Calculated properties

The reaction O-W(NtBu)2(NMe2)* + H2O2 → O-W(NtBu)2(OOH)* + HNMe2 (co-reactant's ligand exchange; following O-H* + W(NtBu)2(NMe2)2 → O-W(NtBu)2(NMe2)* + HNMe2; the grafted W is bonded to one O of the surface) on OH-terminated α-cristobalite SiO2(101) with 4.9 OH nm⁻² as single silanols (simulation box cross-sectional area: 1.63 nm2) was studied in r2SCAN+rVV10, where its saddle-point distance R(W···O) of the bond formed in the reaction equals 2.41 Å, its saddle-point distance R(H···O) of the bond formed in the reaction equals 1.51 Å, its saddle-point distance R(H···N) of the bond formed in the reaction equals 1.34 Å, its interatomic O-H distance at the TS for the shorter of two bonds that break equals 1.02 Å, its transition-state O-H bond length, longer of the two bonds broken equals 1.18 Å and its TS bond length of the scissile W-N bond equals 2.09 Å.
Within ωB97M-V//ωB97X-D3(BJ), gaseous Ni(OH)Cl is found to have a ground-state spin multiplicity (2S+1) of 3.